Calculated properties

1. Si, vacancy-bismuth pair (V$_{Si}$–Bi$_{Si}$), charge +1, spin 1, about Cs symmetry, nucleus: Si with 4 Si at 2.36 to 2.37 Å, 3.83 Å from the atom with the most spin, mean of 2 alike: DD-PBE0 on HSE06 geometries (remark: the ground state is unsure; the isotropic part lacks core polarization) ²⁹Si isotropic hyperfine coupling constant -9.49 MHz, ²⁹Si anisotropic HFCC A$_{aniso}$ (A∥ = A$_{iso}$ + 2A_aniso) -1.97 MHz
2. a Ge vacancy near the interface of SiO2 on Si0.75Ge0.25(110) strained to Si, 6.8 Å into the Si0.75Ge0.25 from interface 1, at a site bonded to 1 Ge + 3 Si: r²SCAN (remark: one site in one model; a nearby site is lower; a lower state of another sort isn't counted; the same calculation in HSE06 missed its lab check) effective correlation energy U_eff at charge state -1 0.06 eV
3. AlN, zirconium-sulfur pair (Zr$_{Al}$–S$_{N}$), charge +1, spin 1/2, about Cs symmetry, nucleus: Al with 3 N at 1.85 to 1.86 Å and 1 S at 2.20 Å, 3.83 Å from the atom with the most spin: DD-PBE0 on HSE06 geometries aluminum-27 nuclear quadrupole coupling eQV_zz/h 11.6 MHz, site spin magnetisation (Voronoi-cell integration) 0.017 electrons
4. rhombohedral Bi$_{2}$Te$_{3}$ [R-3m], nickel interstitial: r²SCAN+rVV10 with HSE06 band edges (remark: a lower state may be missing; this method missed its lab check) lowest stable charge state 0.00 e
5. tetragonal NbAl$_{3}$ [I4/mmm], vacancy-assisted zinc migration, replacing aluminum, with an aluminum-site vacancy as its partner: optB86b-vdW on r²SCAN geometries (remark: not checked against measurements) binding energy of the solute–vacancy pair (positive values mean binding) -0.07 eV
6. cubic Ni$_{3}$Al [Pm-3m], L1₂, (111) plane, [-1-12] shear direction, other stresses zero: r²SCAN (remark: the same calculation in PBEsol missed its lab check; in PBEsol an instability sets in before the peak) ideal shear strength (ISS) taken as the first peak in true stress 19.2 GPa
7. cubic Sc$_{2}$O$_{3}$, nitrogen-fluorine pair (N$_{O}$–F$_{O}$), energetically preferred configuration in each charge state: r²SCAN (remark: not checked against measurements) relaxation volume in charge state +1 with the Fermi level at the valence band maximum 3.5 Å^3, relaxation volume ΔV$_{rel}$ of the +1 charge state, Fermi energy at the conduction band edge 4.9 Å^3
8. C on Si's site with added H near the interface of nitrided SiO2 on the polar faces of 4H-SiC, interface 1, nitrided SiO$_{2}$ against the Si face ((0001)) of 4H-SiC, 3.2 Å into the 4H-SiC: HSE06 (remark: one site in one model; the passivant doesn't stay bonded at the defect) M$_{tot}$ (spin) for charge state +1 0.00 Bohr magnetons
9. splitting of CCHC(O)O* into co-products CHC* and CO$_{2}$* on the (111) face of platinum: harmonic transition-state theory on rev-vdW-DF2 (remark: this method missed its lab check on barriers) log10 of the forward rate constant in s⁻¹ at 200 °C 4.1, log10 of the forward rate constant in s⁻¹ at 300 °C 5.9, log10 of the forward rate constant in s⁻¹ at 400 °C 7.2, log10 of the reverse rate constant in s⁻¹ at 300 °C, per site at unit coverages 4.1
10. polar o-HfO$_{2}$ co-doped on the cation sublattice with Ba (6.25%) and Ta (12.5%), stress-free cell, one SQS of composition Hf$_{26}$Ta$_{4}$Ba$_{2}$O$_{64}$, uniform +P to -P reversal, polar ↔ spacer layers: HSE06 on r²SCAN+rVV10 geometries calculated band gap (at the transition state) 4.92 eV
11. gaseous WSCl, name: chlorosulfidotungsten: G0W0@ωB97X-D3(BJ)//ωB97X-D3(BJ) (remark: not checked against measurements) ionisation energy of occupied level 7, counted from the highest, degenerate levels grouped 12.5 eV, ionisation energy of occupied level 8, counted from the highest, degenerate levels grouped 12.7 eV, ionisation energy of occupied level 9, counted from the highest, degenerate levels grouped 13.9 eV, ionisation energy of occupied level 10, counted from the highest, degenerate levels grouped 20.8 eV, ionisation energy of occupied level 11, counted from the highest, degenerate levels grouped 24.9 eV
12. O vacancy with added NH near the interface of amorphous Al$_{2}$O$_{3}$ on single-layer MoS$_{2}$, a-Al$_{2}$O$_{3}$ side of interface 1, d = 1.5 Å: HISS (remark: one site in one model; includes a wider rearrangement of the stack; a lower structure may be missing; not checked against measurements) passivation reaction energy (negative if exothermic) exchanging atoms with N2 molecules and H2 molecules (Fermi level at mid-gap of monolayer MoS2) 0.32 eV, passivation reaction energy (negative if exothermic) from NH3, releasing H2 (Fermi level at mid-gap of monolayer MoS2) 1.55 eV
13. corundum (Al$_{2}$O$_{3}$), germanium-chlorine pair (Ge$_{Al}$–Cl$_{O}$), charge +1, spin 1/2, about C1 symmetry, nucleus: O with 3 Al at 1.86 to 1.98 Å and 1 Ge at 1.95 Å, 1.95 Å from the atom with the most spin: HSE06 (remark: this charge is never the stable one) oxygen-17 hyperfine interaction tensor eigenvalue closest to zero -92.7 MHz, principal component of A(¹⁷O) with the second-largest magnitude -92.8 MHz, ¹⁷O A-tensor eigenvalue of largest magnitude -152 MHz, core spin-polarisation contribution to A$_{iso}$(¹⁷O) 14.9 MHz
14. CHOH adsorbate on Rh(111) with an existing adlayer of 1.9 C5H4Me per nm², 1.57 nm² surface supercell: rev-vdW-DF2 (remark: this method missed its lab check on clean surfaces) reaction energy to form it from the gases CH$_{4}$, H$_{2}$O and H$_{2}$ 1.21 eV
15. amorphous In-Ga-Zn oxide (In:Ga:Zn = 3:1:1), O atom (bonded to 2 In and 1 Ga; 3.96 Å from the defect) at an O vacancy with one H 2.9 Å away (charge -1; as H on metal; the missing O was bonded to 2 In, 1 Ga and 1 Zn; the metals nearest to the vacant site are In at 1.4 Å, Ga at 1.7 Å, In at 2.5 Å, Zn at 2.5 Å and In at 3.6 Å): LAK on r²SCAN geometries (remark: such values missed their lab check; a learned potential made the glass; metals trap two of the electrons, and in HSE06 such forms are almost never as stable as charge +1) ¹⁷O quadrupolar coupling constant C_Q 4.82 MHz
16. amorphous In-Ga-Zn oxide (In:Ga:Zn = 2:1:2), O atom (bonded to 1 In and 3 Zn; 2.78 Å from the defect) at an O vacancy holding one H (charge +1; as H on metal; the missing O was bonded to 1 Ga and 3 Zn; nearest metals Zn at 2.0 Å, Zn at 2.2 Å, Ga at 2.3 Å, Zn at 2.7 Å and Zn at 3.3 Å): r²SCAN (remark: such values missed their lab check; a learned potential made the glass; the sign means little, as η is near 1) ¹⁷O quadrupolar coupling constant C_Q -2.90 MHz, asymmetry parameter of the nuclear quadrupole interaction 0.99